First-principles data

| crystal | space group | method | valence-band separation E$_{v1}$ − E$_{v2}$ [eV] |
|---|---|---|---|
| InSb$_{3}$F$_{18}$ | P$\bar{3}$c1, trigonal | r2SCAN+rVV10 | 0.00 |
| HfTiSnO$_{6}$ | P4$_{2}$nm, tetragonal | r²SCAN | 0.29 |
| ordered Hg$_{0.25}$Cd$_{0.75}$S | P$\bar{4}$3m, cubic | r2SCAN+rVV10 | 0.00 |
| Cs$_{2}$BrF | P4/nmm, tetragonal | r2SCAN+rVV10 | 0.00 |
| KAuP$_{2}$ | C2/c, monoclinic | r²SCAN | 0.74 |
| YAB (YAl3(BO3)4) | R32 | r²SCAN | 0.02 |
| RbLiErCl5 | C2/c | r2SCAN+rVV10 | 0.00 |
| C$_{18}$H$_{11}$BF$_{2}$N$_{2}$O$_{2}$ | P2$_{1}$, monoclinic | r2SCAN+rVV10 | 0.13 |
| Sr$_{2}$SnSbAs | P2$_{1}$/m, monoclinic | r2SCAN+rVV10 | 0.35 |
| Sr$_{4}$AsPBr$_{2}$ | P2/m, monoclinic | r2SCAN+rVV10 | 0.01 |
| BaTeO$_{4}$ | I4$_{1}$/a, tetragonal | r²SCAN | 0.00 |
| BiZnO$_{2}$F | P4mm, tetragonal | r²SCAN | 1.43 |
| Ba3In2P4 | Pnnm | r2SCAN+rVV10 | 0.06 |
| Tl(HF)$_{2}$(AsF$_{6}$) | C2/m, monoclinic | r²SCAN | 1.10 |
| KBaNbSe$_{4}$ | P2$_{1}$/m, monoclinic | r2SCAN+rVV10 | 0.01 |
| Tm$_{3}$B$_{5}$O$_{12}$ | Pmna, orthorhombic | r²SCAN | 0.00 |